Calculated properties

At the r2SCAN + Boltzmann transport with a constant mean free path level, La2AuP2O (space group C2/m) (r2SCAN structure, axes b < c < a) (remark: this method missed its lab check; its Fermi surface is small, so slight doping could change this greatly; it has a gap, or nearly one, in some functional, so may be no metal; a component's sign depends on the scattering that is assumed; the bands' parts of the mean Hall coefficient nearly cancel, so unequal scattering could change even its sign; so anisotropic that a polycrystal's value can lie far from the mean) shows a direction-averaged ordinary low-field Hall coefficient RH at 295 K (negative for electrons) of -302 ×10⁻¹⁰ m³/C.